Calculated properties

We ran DFT (PBEsol) on inverse spinel MgGa2O4 [Imma] and found that its volume is 10.2 Å³/atom.

When yttrium dicarbide [P6/mmm, No. 191] is calculated with DFT (PBEsol), the density of states within about 0.2 eV of the Fermi level is 0.397 states/eV per atom and the mean Fermi velocity is 6.484 10⁵ m/s.

When GaBP₂ [P3m1, No. 156] (uniaxial [11̄00] strain of -1%) is calculated with MS-PBEl, the volume is 15.7 Å³/atom.

We ran DFT-LDA on PbGeTe₄ [I422, No. 97] (biaxially strained by -0.5% in the (001) plane) (remark: without LO-TO splitting) and found that its highest zone-center phonon frequency is 162 cm-1.

When tau-manganese aluminum [P4/mmm, No. 123] is calculated with r2SCAN meta-GGA, the density of states within about 0.2 eV of the Fermi level is 0.514 states/eV per atom, the mean Fermi velocity is 5.230 10⁵ m/s, the spin polarisation near the Fermi level is -45.60 % and the largest spin moment on one atom is 2.836 μB. As measured, MnAl (τ, P4/mmm) has an ordered moment of 1.94 μB (for Mn).

When HgZn₃SeTe₃ [R3m, No. 160] (constrained to the HgZn₃STe₃ lattice) is calculated with r2SCAN meta-GGA, the mean distance to the nearest neighbour is 2.580 Å and the mean distance from the Se site to its 4 nearest neighbours is 2.525 Å.

We ran r2SCAN meta-GGA on Ni3Sb [Pm-3m] and found that its density of states within about 0.2 eV of the Fermi level is 0.870 states/eV per atom and its mean Fermi velocity is 2.795 10⁵ m/s.

We ran SCAN on Sr₂CaO₃ (strontium calcium oxide) [P3̄m1, No. 164] and found that its calculated smallest direct gap is 3.968 eV.